First-principles data

Mo2TeSe3 (P3m1) / r2SCAN+rVV10, from the elastic constants / longitudinal sound velocity vl (polycrystalline average): 3.63 km/s / polycrystalline shear wave velocity vs: 2.19 km/s / ΘD (elastic): 236 K
Sr2ZrO4 (P42/ncm) / r2SCAN, from the elastic constants / longitudinal sound velocity vl (polycrystalline average): 6.33 km/s / polycrystalline shear wave velocity vs: 3.41 km/s / ΘD (elastic): 453 K
InV3O9 (C2/c) / r2SCAN+U, from the elastic constants / longitudinal sound velocity vl (polycrystalline average): 4.40 km/s / polycrystalline shear wave velocity vs: 2.59 km/s / ΘD (elastic): 330 K
CoSb3 skutterudite / r2SCAN+rVV10, from the elastic constants / longitudinal sound velocity vl (polycrystalline average): 4.92 km/s / polycrystalline shear wave velocity vs: 2.96 km/s / ΘD (elastic): 342 K; vs expt.: longitudinal speed of sound 4590 m/s (skutterudite), transverse speed of sound 2788 m/s (skutterudite, 298 K), Debye temperature 307 K (skutterudite, 298 K, from elastic constants, 99.5% dense)